Simulation summary

| compound | symmetry | case | theory | calculated band gap [eV] |
|---|---|---|---|---|
| monoclinic ordered FeTe0.5Se0.5S | Pm, No. 6 | 1:1 superlattice | DFT (PBE) | 0.26 |